Task: estimate the HISS + transition-state theory with a kT/h prefactor result for an O vacancy near the interface of monoclinic HfO2(001) on amorphous SiO2 (0.5 Å into the monoclinic HfO2 from interface 2, total charge 0, reaction: the O vacancy + H2 → 2 H on its cations) (remark: one path at one site in one model; not checked against measurements).
Answer: log10(k_reverse [s⁻¹]) at 125 °C, incl. ZPE -20.8 and log10(k_reverse [s⁻¹]) at 400 °C, incl. ZPE -6.8

Q: What does r2SCAN + transition-state theory with a kT/h prefactor give for a Si_2O≡Si• defect near the interface of the La-doped HfO2/SiO2/Si(001) stack (0.5 Å into the Si from interface 1, the upper (001) face of Si against SiO2, total charge +1, reaction: Si-H → bare Si + H in a nearby bond) (remark: one path at one site in one model; the same calculation in HSE06 missed its lab check)?
A: The log10(k_reverse [s⁻¹]) at 125 °C, incl. ZPE is 6.8 and the log10(k_reverse [s⁻¹]) at 400 °C, incl. ZPE is 9.5.

Task: estimate the RPBE + transition-state theory with a kT/h prefactor result for a Si dangling bond (backed by three O) near the interface of SiO2 on Si(001) (model 3) (3.6 Å into the amorphous SiO2 from interface 2, total charge 0, reaction: Si• + H2O → Si-OH + H) (remark: one path at one site in one model; the bonds that change differ from those named; the products have a lower arrangement; not checked against measurements).
Answer: log10(k_reverse [s⁻¹]) at 125 °C, incl. ZPE 5.2 and log10(k_reverse [s⁻¹]) at 400 °C, incl. ZPE 8.6

Q: What does HISS + transition-state theory with a kT/h prefactor give for an oxygen vacancy close to the Ge(001)–GeO2 interface in structural model 2 (1.5 Å into the Ge from interface 1, total charge +1, reaction: Ge-H-Ge → Ge-Ge + H on a nearby anion) (remark: one path at one site in one model; the products have a lower arrangement; not checked against measurements)?
A: The log10(k_reverse [s⁻¹]) at 125 °C, incl. ZPE is -7.0 and the log10(k_reverse [s⁻¹]) at 400 °C, incl. ZPE is 1.4.

Task: estimate the HISS + transition-state theory with a kT/h prefactor result for a Si dangling bond backed by three Si atoms near the interface of SiO2 on Si0.75Ge0.25(001) under strain to Si (0.8 Å into the Si0.75Ge0.25 from interface 2, total charge +1, reaction: Si-H → H in one of that atom's back bonds) (remark: one path at one site in one model; the products have a lower arrangement; the same calculation in HSE06 missed its lab check).
Answer: log10(k_reverse [s⁻¹]) at 125 °C, incl. ZPE 9.6 and log10(k_reverse [s⁻¹]) at 400 °C, incl. ZPE 11.2

Q: What does LC-ωPBE + transition-state theory with a kT/h prefactor give for an In dangling bond (backed by two P and one O) near the interface of Al2O3 on In-terminated InP(001) (0.4 Å into the InP from interface 2, the lower cation-terminated (001) face of InP against Al2O3, total charge 0, reaction: In• + HCl → In-Cl + H) (remark: one path at one site in one model; the dangling bond's spin starts on another atom; the released atom ends up bonded, not free; may include a change elsewhere in the stack; not checked against measurements)?
A: The log10(k_reverse [s⁻¹]) at 125 °C, incl. ZPE is -9.0 and the log10(k_reverse [s⁻¹]) at 400 °C, incl. ZPE is 0.2.

Q: What does RPBE + transition-state theory with a kT/h prefactor give for a Si dangling bond (backed by two Si and one Ge, a centre of the Pb family) near the interface of SiO2 on Si0.5Ge0.5(001) pseudomorphic to Si (0.9 Å into the Si0.5Ge0.5 from interface 1, total charge 0, reaction: Si-H + H′2 → Si-H′ + HH′) (remark: one path at one site in one model; the products have a lower arrangement; the same calculation in HSE06 missed its lab check)?
A: The log10(k_reverse [s⁻¹]) at 125 °C, incl. ZPE is -15.2 and the log10(k_reverse [s⁻¹]) at 400 °C, incl. ZPE is -3.5.

Task: estimate the HSE06 + transition-state theory with a kT/h prefactor result for a Ge dangling bond, two Ge and one Si backbonds, near the SiO2/Si0.25Ge0.75(001) interface with relaxed Si0.25Ge0.75 (0.5 Å into the Si0.25Ge0.75 from interface 2, total charge 0, reaction: Ge-H + HF → Ge-F + H2) (remark: one path at one site in one model; the products have a lower arrangement; not checked against measurements).
Answer: log10(k_reverse [s⁻¹]) at 125 °C, incl. ZPE 0.0 and log10(k_reverse [s⁻¹]) at 400 °C, incl. ZPE 5.5